DFT results

PBEsol on HSE06 geometries run on α-Al2O3, pair made of substitutional La on the Al site and Cu at an interstitial site, charge +3, spin 1, about C1 symmetry, nucleus: Cu with 6 O at 1.87 to 1.93 Å and 1 Al at 2.27 Å, part of the defect and with the most spin (remark: not checked against measurements) finished: C_Q(⁶³Cu) = 11.9 MHz